Simulation summary

| compound | case | functional | remark | result |
|---|---|---|---|---|
| Si-N bond breaking by H2O (HF-assisted, aqueous, Si3N4 cluster model Si(OH)3-NH2) | plus 3 explicit H2O, etchant conc. 1 M, proceeding associatively on a path other than the lowest found | ωB97M-V/C-PCM//B3LYP-D4 | this method missed its lab check; ωB97M-V's Si-N barriers are far below those from measured etch rates | Gibbs free energy barrier at 25 °C (largest rise from the reactants or any preceding minimum) 14.2 kJ/mol |
| aqueous oxidation of the Si-As bond of SiH2(OH)-AsH2 (a cluster model of arsenic-doped silicon) by ClO⁻ | single-step oxidation in 1 M etchant, 3 extra water molecules treated explicitly | DLPNO-CCSD(T)/CBS//B3LYP-D4 plus ωB97M-V/SMD solvation | this method missed its lab check; only the oxidant's O transfer was searched, and its Cl transfer may be much faster | Gibbs free energy barrier at 25 °C (largest rise from the reactants or any preceding minimum) 39.7 kJ/mol; base-10 logarithm of the per-bond Eyring rate in s⁻¹ at 25 °C and an etchant concentration of 1 mol L⁻¹ 5.8 |
| Ti-O bond breaking by H2PO4⁻(aq) in TiO2 modeled as a Ti(OH)3-OTi(OH)3 cluster | 3 additional explicit H₂O, etchant at 1 mol L⁻¹, path starting with binding of the new group at the metal center | ωB97M-V/C-PCM//B3LYP-D4 | this method missed its lab check; the metal has fewer neighbors than in many solids, so may react far more easily than its film; the metal may hold too few waters; ωB97M-V's barriers on metals are below measured ones; forms with a further bridge, which can be much lower, were left out | free energy of activation ΔG_act (25 °C, max. rise from reactants or any prior minimum, even off-path) 59.6 kJ/mol; base-10 logarithm of the per-bond Eyring rate in s⁻¹ at 25 °C and an etchant concentration of 1 mol L⁻¹ 2.4 |
| reaction of the F⁻ ion with Si(SiH3)3-H (a cluster model of Si) in water that breaks the Si-H bond | 4 additional explicit H₂O, etchant at 1 mol L⁻¹, alternative pathway (direct, no adduct) rather than the lowest found | r2SCAN-D4/SMD//B3LYP-D4 | this method missed its lab check | Gibbs free energy barrier at 25 °C (largest rise from the reactants or any preceding minimum) 122.7 kJ/mol |